First-principles data

[r2SCAN+U shifted to the HSE06 gap] CrF5Mg in Immm, orthorhombic: zero-frequency electronic refractive index = 1.46, high-frequency dielectric constant = 2.13, refractive index at a wavelength of 589 nm = 1.47, zero-frequency electronic birefringence Δn(0) = 0.015, birefringence at a wavelength of 589 nm = 0.016, Vd = 72
[r2SCAN+U shifted to the HSE06 gap] Rb3Ba2UO6 in C2/m: zero-frequency electronic refractive index = 1.84, high-frequency dielectric constant = 3.39, refractive index at a wavelength of 589 nm = 1.88, zero-frequency electronic birefringence Δn(0) = 0.052, birefringence at a wavelength of 589 nm = 0.058, Vd = 33
[r2SCAN+U+rVV10 shifted to the HSE06 gap] AgBr5FeK in C2/c, monoclinic: zero-frequency electronic refractive index = 2.03, high-frequency dielectric constant = 4.12, refractive index at a wavelength of 589 nm = 2.06, zero-frequency electronic birefringence Δn(0) = 0.115, birefringence at a wavelength of 589 nm = 0.254, E_onset (direct absorption, α = 1/μm) = 1.72 eV
[r2SCAN+rVV10 shifted to the HSE06 gap] Cl6Cs2GeSr in Fm-3m, cubic: zero-frequency electronic refractive index = 1.79, high-frequency dielectric constant = 3.19, refractive index at a wavelength of 589 nm = 1.83, Vd = 26, E_onset (direct absorption, α = 1/μm) = 4.66 eV, calculated offset of the absorption onset above the band gap = 0.01 eV
[r2SCAN+U shifted to the HSE06 gap] FeGa3La4O12 in P-1, triclinic: zero-frequency electronic refractive index = 2.10, high-frequency dielectric constant = 4.42, refractive index at a wavelength of 589 nm = 2.15, zero-frequency electronic birefringence Δn(0) = 0.044, birefringence at a wavelength of 589 nm = 0.046, Vd = 34
[r2SCAN+U shifted to the HSE06 gap] O7SU3 in Pm, monoclinic: zero-frequency electronic refractive index = 2.49, high-frequency dielectric constant = 6.22, refractive index at a wavelength of 589 nm = 2.85, zero-frequency electronic birefringence Δn(0) = 0.433, birefringence at a wavelength of 589 nm = 0.915, E_onset (direct absorption, α = 1/μm) = 2.26 eV
[r2SCAN shifted to the HSE06 gap] CdK4Np3O12 in Im-3m, cubic: zero-frequency electronic refractive index = 2.04, high-frequency dielectric constant = 4.15, refractive index at a wavelength of 589 nm = 2.10, Vd = 23, E_onset (direct absorption, α = 1/μm) = 4.26 eV, calculated offset of the absorption onset above the band gap = 0.83 eV
[r2SCAN+rVV10 shifted to the HSE06 gap] SnGeS3 in P21/c: zero-frequency electronic refractive index = 2.70, high-frequency dielectric constant = 7.28, refractive index at a wavelength of 589 nm = 2.96, zero-frequency electronic birefringence Δn(0) = 0.090, birefringence at a wavelength of 589 nm = 0.184, E_onset (direct absorption, α = 1/μm) = 2.45 eV
[r2SCAN+rVV10 shifted to the HSE06 gap] Ag2Se4Tl2U in C2/m, monoclinic: zero-frequency electronic refractive index = 2.92, high-frequency dielectric constant = 8.51, refractive index at a wavelength of 589 nm = 3.33, zero-frequency electronic birefringence Δn(0) = 0.136, birefringence at a wavelength of 589 nm = 0.345, E_onset (direct absorption, α = 1/μm) = 1.69 eV
[r2SCAN+U shifted to the HSE06 gap] NdVO3 in P-1: zero-frequency electronic refractive index = 2.21, high-frequency dielectric constant = 4.89, refractive index at a wavelength of 589 nm = 2.32, zero-frequency electronic birefringence Δn(0) = 0.219, birefringence at a wavelength of 589 nm = 0.364, Vd = 9.5
[r2SCAN shifted to the HSE06 gap + SOC] AtH2Na3 in I4/mmm, tetragonal: zero-frequency electronic refractive index = 1.88, high-frequency dielectric constant = 3.54, refractive index at a wavelength of 589 nm = 1.96, zero-frequency electronic birefringence Δn(0) = 0.003, birefringence at a wavelength of 589 nm = 0.008, Vd = 15
[r2SCAN+rVV10 shifted to the HSE06 gap] Br2ClCsCu in I4/mmm, tetragonal: zero-frequency electronic refractive index = 5.09, high-frequency dielectric constant = 26.0, refractive index at a wavelength of 589 nm = 0.97, zero-frequency electronic birefringence Δn(0) = 4.002, birefringence at a wavelength of 589 nm = 1.531, E_onset (direct absorption, α = 1/μm) = 0.42 eV
[r2SCAN+rVV10 shifted to the HSE06 gap] C23H24Cl2CoN5O2P in P1, triclinic: zero-frequency electronic refractive index = 1.72, high-frequency dielectric constant = 2.95, refractive index at a wavelength of 589 nm = 1.75, zero-frequency electronic birefringence Δn(0) = 0.099, birefringence at a wavelength of 589 nm = 0.111, Vd = 32
[r2SCAN+rVV10 shifted to the HSE06 gap] LuPS4 in P21/c: zero-frequency electronic refractive index = 2.31, high-frequency dielectric constant = 5.35, refractive index at a wavelength of 589 nm = 2.41, zero-frequency electronic birefringence Δn(0) = 0.147, birefringence at a wavelength of 589 nm = 0.173, Vd = 19
[r2SCAN shifted to the HSE06 gap] Cd2F8KRh in P2/m, monoclinic: zero-frequency electronic refractive index = 1.58, high-frequency dielectric constant = 2.51, refractive index at a wavelength of 589 nm = 1.60, zero-frequency electronic birefringence Δn(0) = 0.034, birefringence at a wavelength of 589 nm = 0.037, Vd = 45
[r2SCAN shifted to the HSE06 gap] H2KO4P in P21/c, monoclinic: zero-frequency electronic refractive index = 1.52, high-frequency dielectric constant = 2.30, refractive index at a wavelength of 589 nm = 1.52, zero-frequency electronic birefringence Δn(0) = 0.022, birefringence at a wavelength of 589 nm = 0.022, Vd = 87 [experimental value: H2KO4P (I-42d): electronic permittivity = 2.16 (single crystal, at 500 nm, along c, square of index near 500 nm, not long-wavelength limit), size of the birefringence = 0.041 (single crystal, at 589 nm, negative uniaxial); H2KO4P (tetragonal, I-42d): refractive index = 1.51 (298 K)]